First-principles data

| crystal | system | theory | remark | core-level Zr 3d binding-energy shift (relative to the mean line inside the amorphous Hf0.5Zr0.5O2 without the defect) [eV] |
|---|---|---|---|---|
| amorphous Hf0.5Zr0.5O2 film on amorphous SiO2 | Zr atom (bonded to 6 O at 2.05 to 2.38 Å; 2.1 Å from the defect's centre; 4.9 Å into the amorphous Hf0.5Zr0.5O2 from the other interface) at an O vacancy (charge -2; 5.6 Å into the amorphous Hf0.5Zr0.5O2 from the interface) in a stack | r2SCAN ΔSCF on HSE06 geometries | atoms' shifts narrowly missed their lab check; one small model of the interface; includes a wider rearrangement of the stack | -2.18 |